- C<sub>8</sub>H<sub>8</sub>BrClO (space group P2<sub>1</sub>/c, #14): r2SCAN+rVV10 mean electron effective mass 2.70 m_e
- Li<sub>2</sub>Sr<sub>3</sub>Si<sub>2</sub> (space group Pbcm, #57): r²SCAN electron mass (along a) 0.38 m_e, electron mass (along b) 0.85 m_e, electron mass (along c) 0.91 m_e
- Ba2SrB18 (space group P4/mmm): r²SCAN absorption of a small sphere in water (400 to 700 nm) 4.9 μm²/μm³, absorption of a small sphere in water (700 to 1350 nm) 0.08 μm²/μm³
- TlCd<sub>2</sub>PaO<sub>6</sub> (space group R3, #146): r²SCAN electron density of states mass 0.54 m_e, effective density of conduction states at 300 K 9.8e+18 per cm³, distance to the next conduction band 1.26 eV, hole mass 1.4 m_e, hole density of states mass 4.0 m_e, effective density of valence states at 300 K 2e+20 per cm³
- Zr<sub>7</sub>As<sub>2</sub>P<sub>2</sub> (space group Imm2, #44): r²SCAN colour CIELAB (L*) 73, colour CIELAB (a*) 3, colour CIELAB (b*) 2, colour CIELAB (C*) 4
- SiSe<sub>2</sub> (space group P2<sub>1</sub>/c, #14): r2SCAN+rVV10 bulk over shear modulus 1.87, longitudinal sound speed 2.77 km/s, transverse sound speed 1.55 km/s, mean sound speed 1.72 km/s, Debye temperature 172 K, minimum lattice thermal conductivity 0.37 W/(m K)
- LaCo<sub>2</sub>Ga<sub>2</sub> (space group I4/mmm, #139): r²SCAN bulk modulus 82 GPa
- SrHfSi2O7 (space group No. 14): r2SCAN shifted to the HSE06 gap refractive index at long wavelengths 1.71, electronic permittivity 2.92, refractive index at 589 nm 1.72, birefringence at long wavelengths 0.008, birefringence at 589 nm 0.008, Abbe number 61
- AgBiCuF<sub>6</sub> (space group C2/c, #15): r2SCAN shifted to the HSE06 gap onset of direct absorption at 1 per μm 3.43 eV, calculated onset above band gap 0.03 eV, onset of direct absorption at 10 per μm 3.63 eV, direct absorption at 589 nm 0.00 per μm, efficiency of an ideal solar cell 0.5 μm thick by direct absorption 1.5 %
- C7H6AgN5 (space group No. 14): HSE06 calculated least direct gap 3.86 eV, calculated band gap with spin-orbit coupling 3.85 eV
- ZrTi<sub>2</sub>Ni<sub>2</sub>Pd<sub>2</sub>As<sub>4</sub> (space group Pm, #6): r²SCAN plasma frequency 1.25 eV, rms Fermi velocity 2.33 ×10⁵ m/s, resistivity times mean free path 79.1 ×10⁻¹⁶ Ω m², lowest plasma frequency 1.16 eV, highest plasma frequency 1.39 eV, resistivity times mean free path along best axis 63.4 ×10⁻¹⁶ Ω m²
- RaTc<sub>2</sub>P<sub>2</sub> (space group I4/mmm, #139): r²SCAN permittivity at 633 nm (ε1) -0.75, permittivity at 633 nm (ε2) 12